A (110)-oriented surface of 3C-aluminum nitride (4.7-Å-thick slab) was studied in r2SCAN+D3(BJ) (remark: doubtful: it includes the strain energy of another functional's geometry), where its surface energy equals 2.78 J/m2. Within MEAM (force field), a (11-20)-oriented surface of CoCu in P-6m2, #187 (7.5-Å-thick slab) is found to have a surface energy of 1.69 J/m2.